[DFT (PBEsol)] Pb2Cd6Se4TeS3 (space group Fmm2) (remark: doubtful): direction-averaged hole mass m_h (harmonic mean) = 0.366 m_e
[BEEF-vdW] Ca₂Al₃GaB₄O₁₄ (space group R3, rhombohedral): CBM effective mass = 0.62 m_e
[DFT (r2SCAN)] Cu8Sb, (110) film, about 11 Å thick: density of states N(E) averaged over approximately E_F ± 0.2 eV = 0.295 states/eV per atom
[DFT (PBEsol)] TiTaO₄ (space group P2/c, monoclinic): V/N = 11.0 Å³ per atom